Computed values

At the ωB97M-V//ωB97X-D3(BJ) level, the gas-phase dissociative ionization e⁻ + CoMe(CO)3 → CoMe(CO)2⁺ + CO + 2 e⁻ (remark: not checked against measurements; far from the other functionals; the double hybrid and the other functionals disagree; a ground state's spin is unsure) shows a thermochemical onset at 0 K of 8.30 eV. According to ωB97M-V/SMD//B3LYP-D4, aqueous HO2⁻ oxidation of the Ge–Si bond in SiGe below its native oxide (modeled by the cluster Ge(OSiH3)2(SiH3)-SiH3) (3 extra explicit H2O, [etchant] = 1 M, multistep oxidation pathway) (remark: this method missed its lab check; no saddle was found, so a constrained structure stands in for it) has a TS2 electronic energy (Ge-Si bond breaks, vs. free reactants) of -73.6 kJ/mol. At the r²SCAN+rVV10 level, the band of the Si-Si stretch of SiH3 bonded to Si (mixed with the Ge-Si stretch of SiH2 bonded to Ge and Si; one mode per cell) at the reacting site after the step Si2H6(g) → Si2H5* + H* (at two bonded surface atoms (bare Ge and bare Ge)) on otherwise H-covered Ge(110) (1.4 nm² cell) (remark: the product may have lower forms) shows a harmonic vibrational frequency of 451 cm⁻¹ and a harmonic wavenumber ν̃ of the deuterated analogue (D instead of H) of 425 cm⁻¹. At the r²SCAN+rVV10 level, one CO2 molecule in organosilicate glass (SiCOH) with CH3/Si = 1 (Si22C22O33H66 model) (bottleneck geometry for a single cell: centre to nearest atom of the empty glass 2.23 Å, shortest guest–glass separation O···H 2.40 Å) (remark: not checked against measurements; the glass is a bond-switching model; one of the path's saddles is unconfirmed, so the barrier may be too low) shows an E_TS − E_gas for permeation (TS: highest point of the easiest path through the glass, gas: free-gas reference state) of -0.08 eV, a migration barrier from the lowest-energy site to the highest saddle point on the most favorable path through the glass of 0.33 eV and a ZPE correction to the activation energy of permeation of 0.02 eV. At the HSE06 level, wz-ZnS with a cation-site Mg concentration of 8.33% (0 GPa, Zn44Mg4S48 quasirandom supercell, single configuration, one polar domain) (remark: not checked against measurements) shows a 33 component of the piezoelectric strain tensor d of 2.3 pm/V, a 31 component of the piezoelectric strain tensor d of -1.4 pm/V, a 15 component of the piezoelectric strain tensor d of -3.9 pm/V and a piezoelectric strain coefficient d33,f of a laterally clamped film, along c of 1.45 pm/V. According to rev-vdW-DF2, CHCC(O)CHC on Ir(211) has a Bader net charge Q_ads of -0.77 e, a work function change upon adsorption at one adsorbate per 1.09 nm² of 0.10 eV and an ω_max of the adsorbate (harmonic) of 3072 cm⁻¹. At the DLPNO-CCSD(T)/CBS//B3LYP-D4 plus ωB97M-V/SMD solvation level, the reaction H2O2 + Si(OH)2(OSiH3)2 → Si(OH)2(OOH)(OSiH3) + SiH3(OH) in aqueous solution (solutes in molecular (undissociated) form, 1 M in pure water, implicit solvation only) (remark: checked against only a few measurements) shows a G(products) − G(reactants) at 25 °C of 32.2 kJ/mol. According to harmonic transition-state theory on r²SCAN+rVV10//rev-vdW-DF2, the elementary step SiF3CH3* + * → CH3* + SiF3* on tetragonal WSi2(112) with Si termination (remark: the same calculation in rev-vdW-DF2 missed its lab check on barriers) has a log10 k_f(200 °C) in s⁻¹ of -4.6, a log10 k_f(300 °C) in s⁻¹ of -1.8, a log10 k_f(400 °C) in s⁻¹ of 0.2, a log10 of the reverse rate coefficient in s⁻¹ per surface site at 300 °C, for unit coverages of the reacting species of -10.5 and a base-10 logarithm of the reactive sticking coefficient at 300 °C of -14.7. According to HSE06 (partly with r²SCAN force constants) + T-matrix and Boltzmann transport, a Ni_Si center in 3C-carborundum (q = -1, S = 3/2, without phonon–carrier scattering, n_def = 1×10²⁰ cm⁻³) (remark: the same calculation in r2SCAN missed its lab check on dopants that give free carriers; the defect's scattering is probably a little low; leaves out scattering by the defect's spin or reorientation; may not be converged in the phonon mesh; from a small supercell, whose images affect the defect strongly) has a phonon thermal conductivity at 200 K of 405 W/(m·K), a phonon thermal conductivity at 400 K of 205 W/(m·K) and a phonon thermal conductivity at 600 K of 143 W/(m·K). According to ωB97X-D3(BJ), gaseous Ni(CO)3(PF3)⁺ (doublet, cation of: tricarbonyl(trifluorophosphine)nickel) has a Ni–C interatomic distance (central atom to ligand) of 1.965 angstrom, a Ni–P separation of 2.265 angstrom, a θ_C-Ni-C of 118 degrees and a carbon–nickel–phosphorus angle of 99 degrees. At the r²SCAN-D4//PBE0-D3(BJ) level, the gas-phase reaction SnCl3(iPr-amd) → SnCl3 + iPr-amd (iPr-amd: N,N'-diisopropylacetamidinato) (remark: not checked against measurements) shows a DH_298 (bond dissociation enthalpy) of 301.2 kJ/mol. According to HSE06, a Cr_Hf center in ferroelectric orthorhombic hafnium(IV) oxide (remark: this method missed its lab check on levels) has a zero-phonon line energy E_ZPL for capture of a hole by the defect with charge -2 of 4.31 eV, a relaxation energy for hole capture in charge state -2 of 1.37 eV, a mean phonon energy ħω for hole capture at q = -2 of 58 meV, a lower bound on the Huang–Rhys factor S for hole capture in charge state -2 of 23.7, a classical barrier for nonradiative hole capture in charge state -2 of 1.57 eV and an emission maximum assuming radiative hole capture by a center of charge -2 of 2.94 eV. At the harmonic transition-state theory on r²SCAN+rVV10//rev-vdW-DF2 level, the reaction step from RhCl(PF3)2* and BH2* to Rh(PF3)2* and BH2Cl* on the Rh(111) facet (remark: the same calculation in rev-vdW-DF2 missed its lab check on barriers; the slab's lower magnetic state isn't used; further bonds break past the saddle) shows a common logarithm of the rate constant of the forward reaction in s⁻¹ per site, at 200 °C and unit coverages of 6.2, a common logarithm of the rate constant of the forward reaction in s⁻¹ per site, at 300 °C and unit coverages of 7.3, a common logarithm of the rate constant of the forward reaction in s⁻¹ per site, at 400 °C and unit coverages of 8.1 and a log10 of the reverse rate coefficient in s⁻¹ per surface site at 300 °C, for unit coverages of the reacting species of 10.9. According to HSE06 ΔSCF on r²SCAN geometries, a Ga atom (with a share of the trapped electrons; neighbours O at 1.88, 1.88 and 1.91 Å; nearest metal Ga at 2.53 Å; 1.62 Å from the defect) at an O vacancy (charge 0; the missing O was bonded to 1 In, 2 Ga and 1 Zn; nearest metals Ga at 1.6 Å, Ga at 1.7 Å, Zn at 1.8 Å, In at 2.8 Å and Ga at 3.2 Å) in a-In–Ga–Zn–O with cation ratio In:Ga:Zn = 1:3:6 (remark: not checked against measurements; a learned potential made the glass) has a ΔBE(Ga 2p) relative to the Ga mean in the defect-free film of 0.14 eV. At the r²SCAN level, the fluorine-on-oxygen substitutional defect in In2O3 (amorphous) (total charge +1, fluoride configuration, first shell of F: 3 In at 2.12, 2.17 and 2.31 Å) (remark: a learned potential made the glass) shows a highest local vibrational mode frequency of the defect (harmonic, frozen host) of 425 cm⁻¹ and a Bader charge of that F of -0.79 e. At the PBE0-D3(BJ)/SMD//B3LYP-D4 with no outer waters level, the aqueous equilibrium [Cu(H2O)4]⁺ + CHO2⁻ ⇌ [Cu(CHO2)(H2O)2] + 2 H2O (ligand, in any protonation state: formate) (remark: the same calculation in ωB97M-V/SMD missed its lab check; the method's mean absolute error on like measurements is 8.8 log units) shows a base-10 logarithm of the binding constant K at 25 °C of 6.6.